Calculated properties

Calculations on Ti6PtZn (Pm-3) (temperature: 300) with DFT-PBEsol yield a four-phonon scattering fraction for heat-carrying phonons at 300 K (BTE, PBEsol) of 5.3 % and a mean free path at which the normalised cumulative κ_ph reaches 0.5 at 300 K in PBEsol BTE calculations of 20.9 nm.